Calculated properties

With ωB97M-V/SMD//B3LYP-D4, we obtain for the Si–C bond-breaking reaction of Si(OH)3-CH2SiH3 (a cluster modeling SiC or SiCO) with HF2⁻ in water (plus 3 explicit H2O, etchant conc. 1 M, proceeding associatively) (remark: this method missed its lab check) an electronic energy of the entrance-channel complex relative to the separated-reactant asymptote of -48.4 kJ mol⁻¹, a ΔE_elec of TS1 (Si-F formation) vs. separated reactants of -11.8 kJ mol⁻¹, an electronic energy of INT (adduct) relative to infinitely separated reactants of -33.2 kJ mol⁻¹, an electronic energy at the second saddle point (breaking Si···C bond, 3 transfers of H) with the separated reactants taken as zero of 80.4 kJ mol⁻¹ and a ΔE_elec of the product complex vs. separated reactants of -146.4 kJ mol⁻¹.

Calculations on the Si-N cleavage reaction in the SiN_x wet etch by aqueous H3PO4 (model cluster Si(NH2)(OH)2-NH2) (plus 3 explicit H2O, etchant conc. 1 M, proceeding associatively) with ωB97M-V/SMD//B3LYP-D4 (remark: this method missed its lab check) yield an electronic energy of the entrance-channel complex relative to the separated-reactant asymptote of -91.8 kJ mol⁻¹, a ΔE_elec of TS1 (Si-O formation) vs. separated reactants of -68.3 kJ mol⁻¹, an electronic energy change from the separated reactants to the first intermediate (adduct) of -114.5 kJ mol⁻¹, an electronic energy change from the isolated reactants to transition state 2 (2 transfers of hydrogen) of -85.2 kJ mol⁻¹, an electronic energy of the adduct intermediate IM2 with respect to the separated reactants of -159.4 kJ mol⁻¹ and an electronic energy of the third saddle point (Si-N breaking) relative to the separated-reactant limit of -107.2 kJ mol⁻¹.

Calculations on the aqueous Si(SiH3)3–F + H2O reaction (Si–F cleavage, cluster model of Si following a halogen etch) (in neat water with 3 additional explicit waters, associative route) with ωB97M-V/SMD//B3LYP-D4 (remark: this method missed its lab check) yield an electronic energy of the entrance-channel complex relative to the separated-reactant asymptote of -32.9 kJ mol⁻¹, a relative electronic energy of TS1 (Si–O formation and 2 H transfers, separated reactants taken as zero) of 23.2 kJ mol⁻¹, an electronic energy of INT (adduct) relative to infinitely separated reactants of 21.4 kJ mol⁻¹, an electronic energy at the second saddle point (breaking Si···F bond, 2 transfers of H) with the separated reactants taken as zero of 28.4 kJ mol⁻¹ and a ΔE_elec of the product complex vs. separated reactants of -13.9 kJ mol⁻¹.

Calculations on the aqueous cleavage of the Si-O bond of Si(OSiH3)2F-OSiH3 (a cluster model of SiO2) by HF2⁻ (3 further explicit waters, etchant at 1 mol/L, associative path) with ωB97M-V/SMD//B3LYP-D4 (remark: this method missed its lab check) yield an electronic energy of the entrance-channel complex relative to the separated-reactant asymptote of -43.5 kJ mol⁻¹, a ΔE_elec of TS1 (Si-F formation) vs. separated reactants of -39.0 kJ mol⁻¹, an electronic energy change from the separated reactants to the first intermediate (adduct) of -64.5 kJ mol⁻¹, an electronic energy of the second transition state relative to the separated reactants (Si-F forms and 3 H transfers) of -28.4 kJ/mol, an electronic energy of the adduct intermediate IM2 with respect to the separated reactants of -70.0 kJ mol⁻¹ and an electronic energy of the third saddle point (Si-O breaking) relative to the separated-reactant limit of -56.1 kJ mol⁻¹.

Calculations on the aqueous cleavage of the Si-N bond of Si(NH2)3-NH2 (a cluster model of silicon nitride) by H2SO4 (3 further explicit waters, etchant at 1 mol/L, its parts already together, associative path) with ωB97M-V/SMD//B3LYP-D4 (remark: this method missed its lab check) yield an electronic energy of the entrance-channel complex relative to the separated-reactant asymptote of -115.2 kJ mol⁻¹, a ΔE_elec of TS1 (Si-O formation) vs. separated reactants of -108.9 kJ mol⁻¹, an electronic energy of INT (adduct) relative to infinitely separated reactants of -183.3 kJ mol⁻¹, a ΔE(TS2, Si–N cleavage) relative to separated reactants of -118.8 kJ mol⁻¹ and a ΔE_elec of the product complex vs. separated reactants of -219.7 kJ mol⁻¹.

Calculations on the Si–C cleavage reaction of Si(OH)3-CH2SiH3 (a cluster modeling SiC or SiCO) with HF in water (dissociative route in 1 M etchant with 2 extra explicit solvent waters) with ωB97M-V/SMD//B3LYP-D4 (remark: this method missed its lab check) yield an electronic energy of the entrance-channel complex relative to the separated-reactant asymptote of -36.1 kJ mol⁻¹, an electronic energy of the first transition state relative to the separated reactants (Si-C breaks and 2 H transfers) of 110.4 kJ/mol, an electronic energy of the intermediate relative to the separated reactants (with the bond broken and nothing in its place) of 75.7 kJ/mol, an electronic energy of the second transition state relative to the separated reactants (Si-F forms and 2 H transfers) of 95.2 kJ/mol and a ΔE_elec of the product complex vs. separated reactants of -138.6 kJ mol⁻¹.

Calculations on neutral Si–N hydrolysis of Si(OH)3-NH2 (Si3N4 cluster model) in water (no further explicit waters, etchant at 1 mol/L, associative path) with ωB97M-V/SMD//B3LYP-D4 (remark: this method missed its lab check) yield an electronic energy of the entrance-channel complex relative to the separated-reactant asymptote of -17.8 kJ mol⁻¹, an E_elec rel. to isolated reactants (TS1, Si-O formation/H transfer) of 59.2 kJ mol⁻¹, an electronic energy of INT (adduct) relative to infinitely separated reactants of -62.6 kJ mol⁻¹, a ΔE(TS2, Si–N cleavage) relative to separated reactants of -36.9 kJ mol⁻¹ and a ΔE_elec of the product complex vs. separated reactants of -69.0 kJ mol⁻¹.

Calculations on the attack of OH⁻ in water that breaks the Si-Si dimer bond (Si(OH)-Si) of a nine-atom Si(100) cage capped with H (a silicon cluster model) (3 additional explicit water molecules, 1 M etchant, direct pathway without adduct formation) with ωB97M-V/SMD//B3LYP-D4 (remark: this method missed its lab check) yield an electronic energy of the entrance-channel complex relative to the separated-reactant asymptote of -83.3 kJ mol⁻¹, an electronic energy of the first transition state relative to the separated reactants (Si-O forms and Si-Si breaks) of -17.3 kJ/mol, a ΔE_elec(separated reactants → IM, bond cleaved, new group on the centre) of -104.9 kJ mol⁻¹, an Eel(TS2, H transfer) − Eel(separated reactants) of -72.3 kJ mol⁻¹ and a ΔE_elec of the product complex vs. separated reactants of -159.9 kJ mol⁻¹.

With ωB97M-V/SMD//B3LYP-D4, we obtain for the aqueous cleavage of the Ge-F bond of [GeF5-F]²⁻ by OH⁻ (dissociative route in 1 M etchant with 3 extra explicit solvent waters) (remark: this method missed its lab check; continuum solvation is poor at so high a charge) an electronic energy of the entrance-channel complex relative to the separated-reactant asymptote of -36.8 kJ mol⁻¹, an electronic energy of the intermediate relative to the separated reactants (with the bond broken and nothing in its place) of 75.1 kJ/mol and a ΔE_elec of the product complex vs. separated reactants of -74.1 kJ mol⁻¹.

With ωB97M-V/SMD//B3LYP-D4, we obtain for neutral hydrolysis of the B-F bond of [B(OH)F2-F]⁻ in water (3 further explicit waters, in pure water, dissociative path) (remark: this method missed its lab check) an electronic energy of the entrance-channel complex relative to the separated-reactant asymptote of -28.9 kJ mol⁻¹, an electronic energy of the intermediate relative to the separated reactants (with the bond broken and nothing in its place) of 44.8 kJ/mol and a ΔE_elec of the product complex vs. separated reactants of -3.8 kJ mol⁻¹.

Calculations on HF attack on cluster-modeled low-k organosilicate (Si(CH3)2(OH)-OSi(OH)3) in water with Si-O bond rupture (plus 3 explicit H2O, etchant conc. 1 M, proceeding associatively) with ωB97M-V/SMD//B3LYP-D4 (remark: this method missed its lab check) yield an electronic energy of the entrance-channel complex relative to the separated-reactant asymptote of -49.9 kJ mol⁻¹, a ΔE_elec of TS1 (Si-F formation) vs. separated reactants of 15.5 kJ mol⁻¹, an electronic energy of INT (adduct) relative to infinitely separated reactants of 3.1 kJ mol⁻¹, an electronic energy of TS2 (Si-O bond cleavage and H transfer) relative to the separated reactants of 8.0 kJ mol⁻¹ and a ΔE_elec of the product complex vs. separated reactants of -56.5 kJ mol⁻¹.

Calculations on Si–O bond cleavage in Si(OH)3-OGe(OH)3 (a cluster model of SiGe oxide) by H3PO4 in aqueous solution (plus 3 explicit H2O, etchant conc. 1 M, proceeding associatively) with ωB97M-V/SMD//B3LYP-D4 (remark: this method missed its lab check) yield an electronic energy of the entrance-channel complex relative to the separated-reactant asymptote of -67.3 kJ mol⁻¹, a ΔE_elec of TS1 (Si-O formation) vs. separated reactants of -23.6 kJ mol⁻¹, an electronic energy of INT (adduct) relative to infinitely separated reactants of -43.2 kJ mol⁻¹, an electronic energy of TS2 (Si-O bond cleavage and H transfer) relative to the separated reactants of -14.3 kJ mol⁻¹ and a ΔE_elec of the product complex vs. separated reactants of -60.2 kJ mol⁻¹.

With ωB97M-V/SMD//B3LYP-D4, we obtain for Si–O bond cleavage by aqueous OH⁻ in the low-k organosilicate cluster model Si(CH3)3-OSiH3 (plus 3 explicit H2O, etchant conc. 1 M, proceeding associatively) (remark: this method missed its lab check) an electronic energy of the entrance-channel complex relative to the separated-reactant asymptote of -25.1 kJ mol⁻¹, a ΔE_elec of TS1 (Si-O formation) vs. separated reactants of 3.5 kJ mol⁻¹, an electronic energy of INT (adduct) relative to infinitely separated reactants of -13.1 kJ mol⁻¹, a ΔE(TS2, Si–O cleavage) relative to separated reactants of -8.5 kJ mol⁻¹ and a ΔE_elec of the product complex vs. separated reactants of -62.6 kJ mol⁻¹.

Calculations on F⁻-mediated splitting of SiF3-GeH3 (SiGe model cluster) at its Si–Ge bond under aqueous conditions (plus 3 explicit H2O, etchant conc. 1 M, proceeding associatively) with ωB97M-V/SMD//B3LYP-D4 (remark: this method missed its lab check) yield an electronic energy of the entrance-channel complex relative to the separated-reactant asymptote of -15.3 kJ mol⁻¹, an electronic energy change from the separated reactants to the first intermediate (adduct) of -90.7 kJ mol⁻¹, a ΔE‡_elec (separated reactants → TS2, Si–O bond formation) of -75.4 kJ mol⁻¹, an electronic energy of the adduct intermediate IM2 with respect to the separated reactants of -91.8 kJ mol⁻¹, an electronic energy of the third saddle point (Si-Ge breaking) relative to the separated-reactant limit of -44.9 kJ mol⁻¹ and an electronic energy of the third intermediate relative to the separated reactants (with the bond broken and a new group on the center) of -53.9 kJ/mol.

Calculations on the silicon nitride wet-etch step in which water, aided by H2SO4, cleaves the Si-N bond of the model cluster Si(NH2)2F-NHSiH3 in aqueous solution (3 additional explicit water molecules, 1 M preassociated etchant, associative pathway) with ωB97M-V/SMD//B3LYP-D4 (remark: this method missed its lab check) yield an electronic energy of the entrance-channel complex relative to the separated-reactant asymptote of -64.1 kJ mol⁻¹, a ΔE_elec of TS1 (Si-O formation) vs. separated reactants of -60.1 kJ mol⁻¹, an electronic energy change from the separated reactants to the first intermediate (adduct) of -111.3 kJ mol⁻¹, an electronic energy change from the isolated reactants to transition state 2 (2 transfers of hydrogen) of -90.9 kJ mol⁻¹, an electronic energy of the adduct intermediate IM2 with respect to the separated reactants of -134.9 kJ mol⁻¹ and an electronic energy of transition state 3, where the silicon–oxygen bond forms, relative to infinitely separated reactants of -123.0 kJ mol⁻¹.

Calculations on Si–N bond cleavage in the silicon nitride cluster model Si(NH2)3-N(SiH3)2 by HF with acetic acid in aqueous solution (3 additional explicit water molecules, 1 M preassociated etchant, associative pathway) with ωB97M-V/SMD//B3LYP-D4 (remark: this method missed its lab check) yield an electronic energy of the entrance-channel complex relative to the separated-reactant asymptote of -72.4 kJ mol⁻¹, a ΔE_elec of TS1 (Si-F formation) vs. separated reactants of -67.7 kJ mol⁻¹, an electronic energy change from the separated reactants to the first intermediate (adduct) of -124.6 kJ mol⁻¹, an Eel(TS2, H transfer) − Eel(separated reactants) of -122.2 kJ mol⁻¹, an electronic energy of the adduct intermediate IM2 with respect to the separated reactants of -144.7 kJ mol⁻¹ and an electronic energy of transition state 3, where the silicon–oxygen bond forms, relative to infinitely separated reactants of -120.8 kJ mol⁻¹.

Calculations on the Si-O bond-breaking step for hydridosilsesquioxane (cluster model SiH2(OH)-OSiH3) reacting with OH⁻ in water (plus 3 explicit H2O, etchant conc. 1 M, proceeding associatively) with ωB97M-V/SMD//B3LYP-D4 (remark: this method missed its lab check) yield an electronic energy of the entrance-channel complex relative to the separated-reactant asymptote of -81.8 kJ mol⁻¹, a relative electronic energy of TS1 (Si–O formation and 2 H transfers, separated reactants taken as zero) of -27.8 kJ mol⁻¹, an electronic energy of INT (adduct) relative to infinitely separated reactants of -75.7 kJ mol⁻¹, a ΔE(TS2, Si–O cleavage) relative to separated reactants of -57.0 kJ mol⁻¹ and a ΔE_elec of the product complex vs. separated reactants of -85.6 kJ mol⁻¹.

Calculations on the aqueous-phase F⁻ attack that cleaves the Si–N bond of the SiN_x model cluster Si(OH)3-NHSiF3 (plus 3 explicit H2O, etchant conc. 1 M, proceeding associatively) with ωB97M-V/SMD//B3LYP-D4 (remark: this method missed its lab check) yield an electronic energy of the entrance-channel complex relative to the separated-reactant asymptote of -65.8 kJ mol⁻¹, a ΔE_elec of TS1 (Si-F formation) vs. separated reactants of -5.8 kJ mol⁻¹, an electronic energy of INT (adduct) relative to infinitely separated reactants of -73.5 kJ mol⁻¹, a ΔE(TS2, Si–N cleavage) relative to separated reactants of -9.0 kJ mol⁻¹ and a ΔE_elec of the product complex vs. separated reactants of -71.7 kJ mol⁻¹.

With ωB97M-V/SMD//B3LYP-D4, we obtain for the splitting of SiF3-OSi(OH)3 (model cluster for SiO2) at its Si–O bond by aqueous HF with two etchant molecules taking part (3 additional explicit water molecules, 1 M preassociated etchant, associative pathway) (remark: this method missed its lab check) an electronic energy of the entrance-channel complex relative to the separated-reactant asymptote of -43.8 kJ mol⁻¹, an E_elec rel. to isolated reactants (TS1, Si-F formation/H transfer) of -35.7 kJ mol⁻¹, an electronic energy change from the separated reactants to the first intermediate (adduct) of -75.5 kJ mol⁻¹, an electronic energy of the second transition state relative to the separated reactants (Si-F forms and H transfer) of -48.4 kJ/mol, an electronic energy of the adduct intermediate IM2 with respect to the separated reactants of -83.9 kJ mol⁻¹ and an electronic energy of TS3 (H transfer) relative to the separated reactants of -70.3 kJ mol⁻¹.

Calculations on HF2⁻-induced Si–Si cleavage of SiH2(OH)-SiH2SiH3 in water (cluster model for Si) (plus 3 explicit H2O, etchant conc. 1 M, proceeding associatively) with ωB97M-V/SMD//B3LYP-D4 (remark: this method missed its lab check) yield an electronic energy of the entrance-channel complex relative to the separated-reactant asymptote of -37.0 kJ mol⁻¹, a ΔE_elec of TS1 (Si-F formation) vs. separated reactants of -11.4 kJ mol⁻¹, an electronic energy change from the separated reactants to the first intermediate (adduct) of -30.7 kJ mol⁻¹, a second-transition-state electronic energy ΔE measured from the isolated reactants (Si–Si bond scission) of -8.2 kJ mol⁻¹, an electronic energy of the second intermediate (bond cleaved, new group on the central atom) relative to the separated reactants of -22.3 kJ mol⁻¹ and an electronic energy of the third transition state (2 hydrogen transfers) with respect to the isolated reactants of -1.3 kJ mol⁻¹.

With ωB97M-V/SMD//B3LYP-D4, we obtain for the breaking of the P-O bond of PH(O)(OCH2CH3)-OCH2CH3 by acid hydrolysis with H3O⁺ as the aqueous etchant (plus 3 explicit H2O, etchant conc. 1 M, proceeding associatively) (remark: this method missed its lab check; probably too high, as the hydronium must stay beside the bond) an electronic energy of the entrance-channel complex relative to the separated-reactant asymptote of -46.3 kJ mol⁻¹, a ΔE_elec of TS1 (P-O formation) vs. separated reactants of 51.3 kJ mol⁻¹, an electronic energy change from the separated reactants to the first intermediate (adduct) of 27.8 kJ mol⁻¹, an Eel(TS2, H transfer) − Eel(separated reactants) of 37.0 kJ mol⁻¹, an electronic energy of the adduct intermediate IM2 with respect to the separated reactants of 26.6 kJ mol⁻¹ and an electronic energy change from the separated reactants to the third transition state, in which the P–O bond is cleaved and H is transferred of 31.5 kJ mol⁻¹.

With ωB97M-V/SMD//B3LYP-D4, we obtain for the aqueous oxidation of the Ge-Ge bond of GeH2(GeH3)-GeH3 (a cluster model of germanium) by H2O2 with H3O⁺ (3 extra explicit H2O, preassociated etchant at 1 mol/L, concerted oxidation) (remark: this method missed its lab check) an electronic energy of the entrance-channel complex relative to the separated-reactant asymptote of -29.8 kJ mol⁻¹ and a ΔE_elec of the product complex vs. separated reactants of -399.1 kJ mol⁻¹.

With ωB97M-V/SMD//B3LYP-D4, we obtain for the aqueous oxidation of the Si-Si bond of SiF-Si at a corner of a ten-atom cage cut from silicon and capped with H, as on a (111) face (a cluster model of silicon) by peracetic acid (multistep oxidation in 1 M etchant with 3 extra explicit solvent waters) (remark: this method missed its lab check) an electronic energy of the entrance-channel complex relative to the separated-reactant asymptote of -34.4 kJ mol⁻¹, an E_elec rel. to isolated reactants (TS1, Si-O formation/H transfer) of 9.8 kJ mol⁻¹, an electronic energy of INT (adduct) relative to infinitely separated reactants of 6.7 kJ mol⁻¹, an electronic energy of the second transition state relative to the separated reactants (Si-O forms, Si-Si breaks, O-O breaks and H transfer) of 29.7 kJ/mol and a ΔE_elec of the product complex vs. separated reactants of -539.5 kJ mol⁻¹.

Calculations on water attack on cluster-modeled SiGe (SiH(GeH3)2-GeH3) with Si-Ge bond rupture in aqueous solution (in neat water with 3 additional explicit waters, associative route) with ωB97M-V/SMD//B3LYP-D4 (remark: this method missed its lab check) yield an electronic energy of the entrance-channel complex relative to the separated-reactant asymptote of -25.3 kJ mol⁻¹, a relative electronic energy of TS1 (Si–O formation and 2 H transfers, separated reactants taken as zero) of 76.0 kJ mol⁻¹, an electronic energy change from the separated reactants to the first intermediate (adduct) of 74.0 kJ mol⁻¹, a ΔE(TS2, Si–Ge cleavage) relative to separated reactants of 77.6 kJ mol⁻¹, an electronic energy of the second intermediate (bond cleaved, new group on the central atom) relative to the separated reactants of 67.4 kJ mol⁻¹ and an electronic energy of the third transition state (2 hydrogen transfers) with respect to the isolated reactants of 85.1 kJ mol⁻¹.

Calculations on aqueous-phase scission of the hafnium–oxygen bond in Hf(OH)3-OHf(OH)3 (a molecular model for HfO2) by HCl (via initial addition of the incoming ligand to the metal, 1 M etchant as a preformed complex, 3 added explicit waters) with ωB97M-V/SMD//B3LYP-D4 (remark: this method missed its lab check; includes the metal's uptake of water; the metal may hold too few waters; forms with a further bridge, which can be much lower, were left out) yield an electronic energy of the entrance-channel complex relative to the separated-reactant asymptote of -190.3 kJ mol⁻¹, a ΔE_elec of TS1 (Hf-Cl formation) vs. separated reactants of -181.3 kJ mol⁻¹, a ΔEel of the intermediate vs. separated reactants (scissile bond intact, new non-aqua ligand on the metal) of -212.9 kJ mol⁻¹, a ΔE(TS2, Hf–O cleavage) relative to separated reactants of -153.9 kJ mol⁻¹ and a ΔE_elec of the product complex vs. separated reactants of -164.1 kJ mol⁻¹.

Calculations on the aqueous reaction SiH(SiH3)2-OH + H3PO4 (Si–O cleavage, silicon cluster model) (3 additional explicit water molecules, 1 M etchant, direct pathway without adduct formation) with ωB97M-V/SMD//B3LYP-D4 (remark: this method missed its lab check) yield an electronic energy of the entrance-channel complex relative to the separated-reactant asymptote of -39.1 kJ mol⁻¹, an electronic energy of the transition state relative to the separated reactants (Si-O forms, Si-O breaks and 3 H transfers) of -0.3 kJ/mol and a ΔE_elec of the product complex vs. separated reactants of -47.4 kJ mol⁻¹.

With ωB97M-V/SMD//B3LYP-D4, we obtain for the aqueous cleavage of the Ge-Ge bond of GeH2(GeH3)-GeH3 (a cluster model of germanium) by water (helped by HF) (3 further explicit waters, etchant at 1 mol/L, direct path with no adduct) (remark: this method missed its lab check) an electronic energy of the entrance-channel complex relative to the separated-reactant asymptote of -29.2 kJ mol⁻¹, an electronic energy of the transition state relative to the separated reactants (Ge-O forms, Ge-Ge breaks and H transfer) of 119.2 kJ/mol and a ΔE_elec of the product complex vs. separated reactants of -3.8 kJ mol⁻¹.

Calculations on the aqueous cleavage of the Ge-Ge bond of GeH2(GeH3)-GeH3 (a cluster model of germanium) by HCl (3 further explicit waters, etchant at 1 mol/L, its parts already together, direct path with no adduct) with ωB97M-V/SMD//B3LYP-D4 (remark: this method missed its lab check) yield an electronic energy of the entrance-channel complex relative to the separated-reactant asymptote of -25.4 kJ mol⁻¹, an electronic energy of the transition state relative to the separated reactants (Ge-Cl forms, Ge-Ge breaks and 2 H transfers) of 107.5 kJ/mol and a ΔE_elec of the product complex vs. separated reactants of -24.1 kJ mol⁻¹.

Calculations on the aqueous cleavage of the Si-O bond of Si(OSi(OH)3)(OH)2-OSi(OH)3 (a cluster model of SiO2) by HF (plus 3 explicit H2O, etchant conc. 1 M, proceeding associatively) with ωB97M-V/SMD//B3LYP-D4 (remark: this method missed its lab check) yield an electronic energy of the entrance-channel complex relative to the separated-reactant asymptote of -56.8 kJ mol⁻¹, a ΔE_elec of TS1 (Si-F formation) vs. separated reactants of -27.9 kJ mol⁻¹, an electronic energy change from the separated reactants to the first intermediate (adduct) of -45.4 kJ mol⁻¹, an Eel(TS2, H transfer) − Eel(separated reactants) of -34.9 kJ mol⁻¹, an electronic energy of the adduct intermediate IM2 with respect to the separated reactants of -40.7 kJ mol⁻¹ and an electronic energy of the third saddle point (Si-O breaking) relative to the separated-reactant limit of -39.1 kJ mol⁻¹.

With ωB97M-V/SMD//B3LYP-D4, we obtain for neutral hydrolysis of the Si–O bond in the Zr silicate model cluster Si(OH)3-OZr(OH)3 in water (in neat water with 3 additional explicit waters, associative route) (remark: this method missed its lab check; includes the metal's uptake of water; the metal may hold too few waters; forms with a further bridge, which can be much lower, were left out) an electronic energy of the entrance-channel complex relative to the separated-reactant asymptote of -109.6 kJ mol⁻¹, an E_elec rel. to isolated reactants (TS1, Si-O formation/H transfer) of -37.2 kJ mol⁻¹, an electronic energy of INT (adduct) relative to infinitely separated reactants of -71.3 kJ mol⁻¹, a ΔE(TS2, Si–O cleavage) relative to separated reactants of -58.5 kJ mol⁻¹ and a ΔE_elec of the product complex vs. separated reactants of -80.8 kJ mol⁻¹.

Calculations on aqueous-phase scission of the silicon–oxygen bond in SiF3-OSi(OH)3 (a molecular model for SiO2) by H2SO4 (3 additional explicit water molecules, 1 M preassociated etchant, associative pathway) with ωB97M-V/SMD//B3LYP-D4 (remark: this method missed its lab check) yield an electronic energy of the entrance-channel complex relative to the separated-reactant asymptote of -61.2 kJ mol⁻¹, an electronic energy change from the separated reactants to the first intermediate (adduct) of -50.0 kJ mol⁻¹, a ΔE‡_elec (separated reactants → TS2, Si–O bond formation) of -29.3 kJ mol⁻¹, an electronic energy of the adduct intermediate IM2 with respect to the separated reactants of -45.4 kJ mol⁻¹, an electronic energy of TS3 (H transfer) relative to the separated reactants of -28.6 kJ mol⁻¹ and a relative electronic energy of intermediate 3 (adduct, separated reactants as zero) of -36.9 kJ mol⁻¹.

Calculations on the aqueous cleavage of the Si-O bond of Si(SiH3)3-OH (a cluster model of silicon) by HF2⁻ (plus 3 explicit H2O, etchant conc. 1 M, proceeding associatively) with ωB97M-V/SMD//B3LYP-D4 (remark: this method missed its lab check) yield an electronic energy of the entrance-channel complex relative to the separated-reactant asymptote of -36.6 kJ mol⁻¹, a relative electronic energy of TS1 (Si–F formation and 2 H transfers, separated reactants taken as zero) of -13.3 kJ mol⁻¹, an electronic energy of INT (adduct) relative to infinitely separated reactants of -24.2 kJ mol⁻¹, an electronic energy of TS2 (Si-O bond cleavage and H transfer) relative to the separated reactants of -22.2 kJ mol⁻¹ and a ΔE_elec of the product complex vs. separated reactants of -65.5 kJ mol⁻¹.